MnS5F (P1), sheet, 1 layer / HSE06 (remark: doubtful) / workfunction: 5.8 eV
TiNb3CN3 (R3m), (11-20) surface, 7.7 Å film / r²SCAN / workfunction: 3.5 eV
VMn3Te8 (R-3m), sheet, 2 layers / HISS (remark: doubtful: this k-mesh is coarse for a metal) / workfunction: 5.4 eV
ZrIn₂, thin film exposing the (001) face, thickness ~14 Å, Sn replacing the outermost In atoms / HSE06 / workfunction: 3.8 eV